Mg3Zn4O7 [R3m, no. 160], R3m ordering, 29% unlike pairs
functional: PBE
ΔHf: -1.9 eV/atom

Bi2FeAlO6 [P4/mmm, no. 123]
functional: PBEsol
ΔHf: -1.6 eV/atom

Cs6ZnSnSe6 [Cm, no. 8]
functional: PBE
remark: doubtful: it includes the strain energy of another functional's geometry
ΔHf: -1.0 eV/atom

ordered Sb2Se1.5S1.5, two-dimensional structure
functional: PBEsol
ΔHf: -0.2 eV/atom

TaNbCN [P3m1]
functional: MS2
remark: doubtful: it includes the strain energy of another functional's geometry
ΔHf: -0.9 eV/atom

high-temperature tetragonal NbPO5, initialized in the P4/nmm phase
functional: LDA
remark: doubtful: it includes the strain energy of another functional's geometry
ΔHf: -2.8 eV/atom

HfNbN2 [P-6m2]
functional: PBEsol
ΔHf: -1.6 eV/atom

FePd [R-3m, no. 166]
functional: PBE
ΔHf: 0.0 eV/atom

ordered Hf0.5Ti0.5Se2 [C2/m, no. 12]
functional: PBE+D3(BJ)
ΔHf: -1.2 eV/atom

Ag2PtF6 [P-3m1]
functional: PBE
ΔHf: -1.2 eV/atom

Sn4C3Ge [P3m1, no. 156]
functional: vdW-DF-cx
ΔHf: 0.8 eV/atom

Mg4ZrSnO8 [F-43m, no. 216]
functional: WC
remark: doubtful: it includes the strain energy of another functional's geometry
ΔHf: -2.7 eV/atom